Q: What does G0W0 from r²SCAN give for La3AsS3 (C2) (start: r²SCAN)?
A: The difference between the direct and fundamental band gaps (G0W0 from r2SCAN) is 0.05 eV.